When Cs2Sb2TeS3 (P-1) is calculated with r²SCAN+rVV10, the magnetic moment is 0.00 μB/atom.
When CuNbF8 (P2/c) is calculated with r²SCAN+rVV10 (remark: the magnetic order is undecided), the magnetic moment is 0.20 μB/atom.